Simulation summary

formula & space group & system & functional & remark & result \\
\hline
the reactant complex of the gas-phase addition VOCl3 + NH3 → V(NH2)(OH)Cl3 & - & singlet & r2SCAN-D4//ωB97X-D3(BJ) & not checked against measurements & enthalpy at 298 K with respect to the infinitely separated reactants -57.3 kJ/mol \\
uncovered Ru(0001) compared with a SiOCH surrogate, methylated amorphous SiO$_{2}$ carrying 2.8 Si-bound CH$_{3}$ and 1.4 OH per nm² & - & initial uptake of tricarbonyl(1,3-cyclohexadiene)ruthenium after the inhibitor (dimethylamino)trimethylsilane (100 Pa; a full layer wherever it stays), precursor gas at 10 Pa & transition-state theory on rev-vdW-DF2//r2SCAN+rVV10 (no better than guessing on published processes) & this method missed its lab check on sticking probabilities; first steps on ideal surfaces, not a film's selectivity; one patch of a glass that a learned potential made; the limits are for a further step that takes 1 s or no time; the slab may have a lower form; this approach missed its lab check on selectivity; uptake on Ru(0001) is rough; uptake on SiOCH may be too low & lower limit of log_10[R$_{uptake}$(Ru(0001))/R$_{uptake}$(SiOCH)] at 150 °C 16.1; lower limit of log_10[R$_{uptake}$(Ru(0001))/R$_{uptake}$(SiOCH)] at 250 °C 12.9; lower limit of log_10[R$_{uptake}$(Ru(0001))/R$_{uptake}$(SiOCH)] at 350 °C 10.7; upper end of the range of log10(rate on Ru(0001) / rate on SiOCH) for uptake at 150 °C 43.5; upper end of the range of log10(rate on Ru(0001) / rate on SiOCH) for uptake at 250 °C 35.3; upper end of the range of log10(rate on Ru(0001) / rate on SiOCH) for uptake at 350 °C 29.7 \\
substitutional niobium on the hafnium site in a monoclinic HfO$_{2}$(010) capacitor with two Mo(110) electrodes and 5.6 extra oxygen atoms per square nanometer & - & monoclinic HfO$_{2}$ region, 3.2 Å away from the last atomic plane of the electrode at interface 1, bonded to 7×O, 9.4×10¹³ cm⁻² & hybrid DFT (HSE06) & one site in one model; only its sign was checked against measurements & ΔΦ$_{e}$, positive for increasing effective work function -0.20 eV \\
WF$_{2}$Cl$_{2}$⁺ + Cl dissociation pathway of isolated WF$_{2}$Cl$_{3}$⁺ & - & - & ωB97M-V//ωB97X-D3(BJ) & not checked against measurements & ΔE$_{diss}$(0 K) 2.77 eV \\
dinickel silicide & #62 & random distribution of Ni on the Si sublattice, c = 12.0/100 per lattice site, or 36% relative to Si sites only & DFT (PBEsol) & a cell changed shape, which a film might not allow & smallest nearest-neighbour separation between silicon atoms 2.72 angstrom; shortest Si–Ni distance 2.26 angstrom; smallest nearest-neighbour separation between nickel atoms 2.34 angstrom \\
germanium (100) surface, initially bare with p(2×2) buckled dimers, after adsorption of 3.1 × 10¹⁴ HF molecules/cm² & - & removal of one surface atom as GeF2(g), lateral cell area of 1.28 nm² & RPBE//r2SCAN+rVV10 & not checked against measurements; an upper bound & lowest removal energy found among the sites, with any ligands supplied by the surface 2.05 eV \\
[WO$_{2}$F$_{3}$(OH)]²⁻(aq) & - & singlet state, distorted octahedral geometry & B3LYP-D4/C-PCM with no outer waters & - & smallest bond length between W and F 1.974 angstrom; maximum W–F bond length 2.060 angstrom; shortest bond length from W to oxo 1.755 Å; longest bond length from W to oxo 1.761 Å; bond distance between tungsten and the hydroxyl oxygen 1.965 angstrom \\
Mo(CH$_{3}$)Cl$_{3}$(ads) on Mo(110) & - & - & rev-vdW-DF2 & a bond is so stretched that an adsorbate may be little more than its pieces & net atoms-in-molecules (AIM) charge of the adsorbate -1.41 e; adsorption-induced work function change at a coverage of one adsorbate per 1.12 nm² -0.33 eV; maximum harmonic vibrational wavenumber of the adsorbate 2987 1/cm \\
gaseous MoCl(PMe3)2 & - & name: chlorobis(trimethylphosphine)molybdenum & binary-encounter-Bethe (BEB) theory on Hartree-Fock orbitals with an ωB97M-V threshold & not checked against measurements; Hartree-Fock's electronic state may differ from DFT's & Maxwellian electron-impact ionization rate coefficient at T$_{e}$ = 2 eV 2.4e-15 m³/s; Maxwellian electron-impact ionization rate coefficient at T$_{e}$ = 3 eV 1.2e-14 m³/s; Maxwellian electron-impact ionization rate coefficient at T$_{e}$ = 5 eV 5.8e-14 m³/s; Maxwellian electron-impact ionization rate coefficient at T$_{e}$ = 10 eV 2.6e-13 m³/s \\
non-crystalline In–Ga–Zn oxide with [In]:[Ga]:[Zn] = 10:1:1 & - & 60 In atoms, quenched, defect-free, sample ID 2 & DFT (r2SCAN) & not checked against measurements; a learned potential made the glass & site-to-site standard deviation of the initial-state indium 1s core-level shift 0.26 eV; lowest In 1s binding energy relative to the mean over In atoms (initial state) -0.73 eV; maximum initial-state In 1s binding-energy shift relative to the mean over these atoms 0.63 eV \\
zinc-blende gallium phosphide & #216 & point defect Co$_{\mathrm{Ga}}$, defect charge -1, spin moment 3 μ$_{B}$, concentration 1·10²⁰ cm⁻³, neglecting scattering by free electrons and holes & HSE06 (partly with r2SCAN force constants) + T-matrix and Boltzmann transport & the same calculation in r2SCAN missed its lab check on dopants that give free carriers; the defect's scattering is probably a little low; leaves out scattering by the defect's spin or reorientation; the change in the bonds probably reaches beyond the atoms calculated & average rate of phonon scattering by defects at 0.5 THz from bond-stiffness changes alone 0.0040 ns⁻¹; average rate of phonon scattering by defects at 1 THz from bond-stiffness changes alone 0.067 ns⁻¹; average rate of phonon scattering by defects at 1.5 THz from bond-stiffness changes alone 0.36 ns⁻¹; average rate of phonon scattering by defects at 2 THz from bond-stiffness changes alone 1.3 ns⁻¹; average rate of phonon scattering by defects at 3 THz from bond-stiffness changes alone 6.0 ns⁻¹ \\
reaction Si3H8* → SiH3SiH2* + SiH3* on Si-terminated tetragonal MoSi2(112) precovered with 16.9 Si per nm² & - & simulation cell of 1.24 nm² in the surface plane & harmonic transition-state theory on RPBE//rev-vdW-DF2 & the surface itself rearranges; the layer rearranges into a lower form than its reference; the layer has a lower arrangement that the search missed; counts from the reactant's rearranged layer & common logarithm of the rate constant of the back reaction in s⁻¹ per site, at 300 °C and unit coverages -8.4 \\
AlN(0001) with 3/4 ML NH$_{2}$ and 1/4 ML NH$_{3}$ on the top-layer Al atoms & - & MoCl5 adsorbed, lateral cell area: 1.00 nm² & r2SCAN+rVV10 & includes a surface proton's move; the polar slab has an unscreened field & shortest adsorbate–surface Mo–N distance (Mo of the adsorbate, N of the surface) 1.83 angstrom; shortest adsorbate–surface Cl–H distance (Cl of the adsorbate, H of the surface) 1.93 angstrom; relative lengthening of the molecule's most elongated Mo-Cl bond upon adsorption 9 %; Bader charge of the adsorbate -0.87 e \\
wurtzite zinc oxide & - & point defect Na$_{\mathrm{i}}$, ground-state configuration along the migration path & DFT (r2SCAN) & a rival form or path lies close; not checked against measurements & lowest diagonal component of the elastic dipole tensor in its principal axes, for charge state +1 and a Fermi level at the valence band edge (positive if it swells the crystal) 7.7 eV; intermediate principal component of the defect elastic dipole in charge state +1, Fermi energy at the valence-band maximum, positive for a defect that expands the host 11.4 eV; most positive principal value of the elastic dipole tensor for charge state +1, Fermi level pinned at the VBM (positive for an expansive defect) 11.4 eV \\
fcc Cu(111)/hcp Ti(0001)/fcc Cu(111) junction with 7 atomic layers of Ti & - & bottom layer first, near-coincidence cell with 4, 3 and 4 surface unit cells, strain no more than 0.4%, twist angles between neighbouring crystals' close-packed directions θ$_{1}$ = 30°, θ$_{2}$ = 30°, leads mutually twinned & DFT (r2SCAN) & an idealized interface & interlayer spacing at the Ti/top Cu interface 2.27 angstrom; minimum Ti–Cu distance between the Ti and the top Cu 2.49 angstrom \\
Fe-doped wurtzite GaN with Fe on 25% of cation sites & - & σ = 0, single SQS configuration, Ga$_{36}$Fe$_{12}$N$_{48}$ & hybrid DFT (HSE06) & the same calculation in r2SCAN+rVV10 missed its lab check; an electronic state is unsure & ε$_{∞}$,⊥ 5.71; ε$_{zz}$^∞ (z ∥ c) 5.89 \\
Ca-substituted perovskite SrTiO$_{3}$ (4 Ca on Sr sites per 8 formula units) & - & one quasi-random cell, (001) film at -2% biaxial strain, space group P42mc & r2SCAN+rVV10 & not checked against measurements; for one orientation of the dopants & O contribution to the valence band maximum 0.98; CBM Ti fraction 0.94 \\
EtOH adsorbed on bare W(110) & - & coverage 0.88 per nm², intact & r2SCAN+rVV10 & - & E$_{def}$(surface) 0.11 eV; E$_{def}$(adsorbate) 0.05 eV; adsorbate-slab interaction energy, excluding deformation energies -1.30 eV; non-local dispersion part of the adsorption energy -0.31 eV \\
1st TS for Si-Ge cleavage with OH⁻(aq) as the etching species and the Si(GeH$_{3}$)$_{3}$-GeH$_{3}$ cluster standing in for SiGe & - & 3 further explicit waters, etchant at 1 mol/L, associative path; at this point: Si-O forms & B3LYP-D4/C-PCM & - & Si–Ge(leaving group) distance 2.468 angstrom; imaginary frequency magnitude 125 1/cm; interatomic distance r(Si-O) for the developing bond 2.312 angstrom; angle of the bond being formed to the leaving-group bond 180 ° \\
monoclinic zirconia & #14 & point defect Al$_{\mathrm{Zr}}$, total spin moment of 1 μB in the 0 charge state and 0 μB in the -1 charge state & DD-r2SCAN & the same atoms are lower as another defect; such values missed their lab check & effective phonon energy at charge 0, 0/-1 configuration coordinate 36 meV; relaxation energy in charge state -1, from the equilibrium geometry of charge state 0 1.49 eV; S$_{HR}$ in charge state -1, from the geometry of charge state 0 35; effective phonon energy at charge -1, 0/-1 configuration coordinate 38 meV; full width at half maximum of the emission band at 0 K for electron capture at charge 0 0.59 eV \\
gaseous SiHCl2⁺ & - & singlet, cation of: dichlorosilyl radical & ωB97X-D3(BJ) & - & Hirshfeld charge on Si 0.70 e; Hirshfeld charge on H 0.04 e; Hirshfeld partial charge on each chlorine atom 0.13 e \\
Ga,F-codoped polar orthorhombic Hf$_{0.5}$Zr$_{0.5}$O$_{2}$ (Pca2₁) with Ga on 6.25% of cation sites and F on 3.12% of anion sites & - & σ = 0, single SQS configuration, Hf$_{15}$Zr$_{15}$Ga$_{2}$O$_{62}$F$_{2}$ & r2SCAN+rVV10 & - & density 8.092 g/cm³; effective infrared-active mode frequency 302 1/cm \\
dissociation of adsorbed CH$_{3}$CH(CH$_{3}$)NCCH into adsorbed CH$_{3}$C(CH$_{3}$)NCCH and H on the Co/Si-terminated CoSi(100) surface & - & - & r2SCAN+rVV10//rev-vdW-DF2 & the same calculation in rev-vdW-DF2 missed its lab check; the slab's lower magnetic state isn't used & E$_{a}$ from the adsorbed reactant 1.15 eV \\
Fe(CO)$_{3}$⁻ formation by electron attachment to gas-phase FeBr(CO)$_{3}$ with loss of a neutral bromine atom & - & - & PBE0-D3(BJ)//ωB97X-D3(BJ) & not checked against measurements; a ground state's spin is unsure & E$_{th}$ (thermochemical, 0 K) 1.42 eV \\